HSE predicts that Ge on Al's site next to a vacancy of N in wurtzite AlN (space group P63mc) (charge -3, spin 1/2, about Cs symmetry, nucleus: Al with 4 N at 1.83 to 2.02 Å, 2.77 Å from the atom with the most spin) (remark: the isotropic part lacks core polarization) has a principal ²⁷Al hyperfine value (smallest in size) of -5.12 MHz, a principal ²⁷Al hyperfine value (middle in size) of -5.50 MHz and a principal ²⁷Al hyperfine value (largest in size) of -5.54 MHz.
HSE predicts that a vacancy of Al next to interstitial H in theta-Al2O3 (space group C2/m) (charge -1, spin 1/2, on the Al site with 4 O at a mean 1.77 Å, about Cs symmetry, nucleus: Al with 4 O at 1.75 to 1.80 Å, 3.13 Å from the atom with the most spin, mean of 2 alike) (remark: the isotropic part lacks core polarization) has a principal ²⁷Al hyperfine value (smallest in size) of 0.05 MHz, a principal ²⁷Al hyperfine value (middle in size) of -1.65 MHz and a principal ²⁷Al hyperfine value (largest in size) of -1.70 MHz.